compound; symmetry; case; theory; remark; result
SiC (silicon carbide); F-43m; Ti_Si substitutional defect at a 30° Shockley partial with Si core, Burgers vector 1/6⟨112⟩, line along ⟨110⟩, glide plane (111), core structure: glide set, with its core atoms paired along the line, one defect per 12.3 Å of line; dielectric-dependent r2SCAN hybrid on r2SCAN geometries; the same calculation in r2SCAN missed its lab check in Si; binding energy to the dislocation in charge state 0 (positive = attractive) 0.66 eV
a-In–Ga–Zn–O with cation ratio In:Ga:Zn = 10:1:1; -; O atom (bonded to 3 In at 2.07 to 2.31 Å), defect-free, quenched sample 7; HSE06 on r2SCAN geometries; "such values missed their lab check; a learned potential made the glass"; electric quadrupole coupling constant C_Q of the O-17 nucleus 4.87 MHz